Simulation summary

| crystal | space group | case | method | result |
|---|---|---|---|---|
| KNaTl2O2 | Cm | - | PBEsol | minimum optical phonon frequency ω_min at the Γ point (imaginary modes negative) 52.52 1/cm; average high-frequency dielectric constant 5.475; n_∞ (orientational average) 2.340 |
| TiWNiAl | F-43m | - | PET-OMat-S (machine-learned potential) | minimum optical phonon frequency ω_min at the Γ point (imaginary modes negative) 159.9 1/cm |
| Ge3PbC4 | P-6m2 | - | rev-vdW-DF2 | minimum optical phonon frequency ω_min at the Γ point (imaginary modes negative) -287.0 1/cm |
| Ag2CuAl | P4mm | - | PBEsol | minimum optical phonon frequency ω_min at the Γ point (imaginary modes negative) 104.0 1/cm; basal-plane ρ_e-ph at room temperature 5.419 micro-ohm cm; phonon-limited resistivity along the c axis at room temperature 6.330 micro-ohm cm; λ_ep 0.272; electronic mean free path ℓ at room temperature 17.90 nm |
| NaFeO6Br | P312 | on the lattice of NaFeO6I | r²SCAN | minimum optical phonon frequency ω_min at the Γ point (imaginary modes negative) 136.4 1/cm |
| KAg3HfSe4 | P-43m | - | GAM | minimum optical phonon frequency ω_min at the Γ point (imaginary modes negative) 32.29 1/cm; average high-frequency dielectric constant 4.638; n_∞ (orientational average) 2.154; birefringence (n_e − n_o) 0.000 |
| Al4Sb3Se | Pmm2 | with the lattice vectors of Sc4Sb3Se | PBEsol | minimum optical phonon frequency ω_min at the Γ point (imaginary modes negative) -48.63 1/cm |
| Ti2TaW5 | C2/m | (001)-plane biaxial strain: +4.5% | PET-OMAD-S (machine-learned potential) | minimum optical phonon frequency ω_min at the Γ point (imaginary modes negative) 105.4 1/cm |
| InGaAlN3 | P3m1 | at 2.5 gigapascals | PBEsol | minimum optical phonon frequency ω_min at the Γ point (imaginary modes negative) 90.65 1/cm; directionally averaged lattice thermal conductivity κ_L at room temperature 67.56 W/m·K; κ_ph(300 K) perpendicular to the c axis 80.64 W/m·K; κ_L,c(300 K) 41.39 W/m·K; κ_l,avg (300 K, no isotope scattering) 69.46 W/m·K |
| Sr2CuGa3 | Pmm2 | - | PET-OMAD-S (machine-learned potential) | minimum optical phonon frequency ω_min at the Γ point (imaginary modes negative) 73.39 1/cm |
| SiSn | P63mc | (0001)-plane biaxial strain: +2% | HSE06 | minimum optical phonon frequency ω_min at the Γ point (imaginary modes negative) 30.98 1/cm |
| Pt6AgSb | Fm-3m | - | PET-OMat-S (machine-learned potential) | minimum optical phonon frequency ω_min at the Γ point (imaginary modes negative) 17.78 1/cm |